First-principles data

We ran HSE06 on Sr_In in AuIn2 [#225] (1 in every 16 substituted) and found that its substitutional energy is -0.36 eV.
We ran r²SCAN on the (100) face of SrPdMnGe2 [#119] (4.3 Å thick film) and found that its net magnetic moment μ is 0.73 μB per atom.
We ran HISS on Zr2Fe8Si3Ge [#38] (remark: doubtful) and found that its V/N is 14.3 Å3/atom.
When P_i⁰ in Al6BP7 [#160] (42-atom supercell) is calculated with HSE06 (remark: doubtful), the total spin magnetic moment of the cell is 0.500 μB and the largest on-site spin moment is 0.115 μB.
We ran HISS on Se_S⁰ (site 1 of 3) in Pb2Sn2S3Se [#99] (32-atom supercell) (remark: doubtful: the cells may differ in a second way, such as a distortion that only some of them made, so their differences needn't come from the stated change) and found that its calculated largest E_g near the Fermi energy is 0.344 eV.
We ran vdW-DF-C09 on the (010) surface of MgPd3P [P21/m] (7.8 Å film) and found that its density of states N(E) averaged over approximately E_F ± 0.2 eV is 0.520 states/eV per atom.
When the (100) surface of CuAl2-type Ta2Ni [I4/mcm] (12.3 Å film) is calculated with PBEsol, the density of states N(E) averaged over approximately E_F ± 0.2 eV is 1.069 states/eV per atom.
We ran HSE12 on the (10-10) face of MgPb2Se3 [#164] (7.2 Å thick film) and found that its calculated bandgap is 1.82 eV.
We ran PBEsol on Au4In2SnSb [I4/mmm] and found that its lowest zone-centre optic mode frequency (negative when imaginary) is 16.01 cm^-1.
We ran MS-B86bl on Mg7BiTe8 [Cm] (close pair) (remark: doubtful: the cell's symmetry or starting geometry may have kept it from a lower structure) and found that its E_int of the pair (< 0 for attraction) is -1.361 eV.
We ran HISS+SOC on La2Hf2O5Se2 [#139] and found that its calculated bandgap is 2.97 eV.
We ran r²SCAN on InAl2P3 [#12] and found that its V/N is 22.5 Å3/atom.
When Nb_Zr (site 2 of 3) in Zr3W3Al2C4 [#156] (1 in every 12 substituted) is calculated with SevenNet-0 (machine-learned potential), the substitutional energy is 0.26 eV.
We ran r²SCAN on Ba2PdTe [#74] and found that its reciprocal of the direction-averaged inverse hole effective mass is 0.408 m_0.
We ran HSEsol on V_Fe⁰ in La3Fe2Cu2Si4 [#71] (33-atom supercell) and found that its density of states N(E) averaged over approximately E_F ± 0.4 eV is 0.506 states/eV per atom.
We ran r2SCAN+rVV10 on the (110) surface of KAgC2 [P4/mmm] (14.9 Å film) and found that its calculated bandgap is 2.50 eV.